When a Sn₃Ge₂Si(100) slab [No. 119] (6.5 Å slab, dangling bonds saturated with H) is calculated with LDA, the electron affinity (EA) is 3.48 eV.

When a NiCoSi(001) slab [No. 62] (14.0 Å slab) is calculated with HSE06 (remark: doubtful: it includes the strain energy of another functional's geometry), the surface energy per unit area is 2.24 J m⁻².

When tin at the antimony position in MnLiSb [No. 129] (1 out of 8) is calculated with LDA (remark: doubtful: it includes the strain energy of another functional's geometry), the ΔE_sub is 1.01 eV.

We ran HSE06 on In₈P₅As₂Sb [No. 38] and found that its computed largest eigenvalue gap in the neighborhood of the Fermi level is 0.710 eV and its computed E_gap (HOMO-LUMO) is 0.710 eV.